{"compound": "SiO2 on the polar faces of GaN", "system": "Ga atom (bonded to 4 N at 1.94 to 1.97 Å; 3.4 Å from the defect's centre; 3.9 Å into the GaN from the interface at the N face (000-1) of GaN) at interstitial H (charge +1; 5.2 Å into the GaN from the interface at the N face (000-1) of GaN) in a stack", "method": "PBEsol ΔSCF on HSE06 geometries", "remark": "atoms' shifts narrowly missed their lab check; one small model of the interface", "core-level Ga 2p binding-energy shift (relative to the same atom without the defect) [eV]": 0.28, "initial-state part of the Ga 2p shift (relative to the same atom without the defect) [eV]": 0.29, "final-state (screening) part of the Ga 2p shift (relative to the same atom without the defect) [eV]": -0.01}